Computed values

fcc Al(110)/cubic Li2S(111) contact; r2SCAN+rVV10 with HSE06 band edges (remark: this method failed a lab check: a barrier's change between two metals on one substrate); electron barrier: 1.99 eV; hole barrier: 2.34 eV
Pt(001)/β-gallia-type Ga2O3(010); r2SCAN+rVV10 with HSE06 band edges; electron barrier: 1.65 eV; vs measured: Pt on Ga2O3 (β): Schottky barrier for electrons 1.15 eV (1e+16 carriers per cm³, n-type, ideality factor 1.0, I-V and C-V)
D03 LaMg3(110)/InSe(0001) (P-6m2) contact, fit 2; r2SCAN+rVV10 with HSE06 band edges (remark: this method failed a lab check: a barrier's change between two metals on one substrate); electron barrier: 0.639 eV; hole barrier: 0.462 eV
tetragonal NbP(001)/tetragonal HfO2(001) contact; r2SCAN+rVV10 with HSE06 band edges (remark: this method failed a lab check: a barrier's change between two metals on one substrate); electron barrier: 1.77 eV; hole barrier: 4.53 eV
single-layer MoSe2 supported on Ti(11-20); r2SCAN+rVV10 with HSE06 band edges (remark: the sheet didn't stay whole; this method failed a lab check: a barrier's change between two contacts, against spectra); electron barrier: 0.999 eV; hole barrier: 0.806 eV
Cu(111)/TeO2(101); r2SCAN+rVV10 with HSE06 band edges; electron barrier: 1.52 eV
single-layer SnS2 supported on CoSi2(111); r2SCAN+rVV10 with HSE06 band edges (remark: this method failed a lab check: a barrier's change between two contacts, against spectra); electron barrier: 0.0135 eV; hole barrier: 2.45 eV
cubic LaCd(100)/GaSe(0001) (P6_3/mmc) contact, fit 2; r2SCAN+rVV10 with HSE06 band edges (remark: this method failed a lab check: a barrier's change between two metals on one substrate); electron barrier: 1.40 eV; hole barrier: 0.393 eV
Cu(001)/LiTaO3(10−10); r2SCAN+rVV10 with HSE06 band edges; electron barrier: 1.36 eV
P63/mmc Be(0001) on Fddd Ag2SO4(001); r2SCAN+rVV10 with HSE06 band edges (remark: this method failed a lab check: a barrier's change between two metals on one substrate); electron barrier: 1.08 eV; hole barrier: 2.08 eV
fcc Co(100)/TiO2(112) (I4_1/amd) contact; r2SCAN+rVV10 with HSE06 band edges (remark: this method failed a lab check: a barrier's change between two metals on one substrate); electron barrier: 0.252 eV; hole barrier: 3.34 eV
Pm-3m BaNbO3(100) on P63mc CdS(10-10); r2SCAN+rVV10 with HSE06 band edges (remark: this method failed a lab check: a barrier's change between two metals on one substrate); electron barrier: 0.184 eV; hole barrier: 2.01 eV